Simulation summary

According to r2SCAN molecular dynamics, one impact of a neutral 25 eV He atom on clean (100)-oriented tungsten surface (normal incidence, aim line 1.21 Å off one topmost W and 1.58 Å off a second topmost W, 0 K) (remark: one trajectory, not a mean) has a closest approach of the projectile to any W atom of 1.09 Å and a greatest recoil energy of any of the slab's W atoms of 1.94 eV.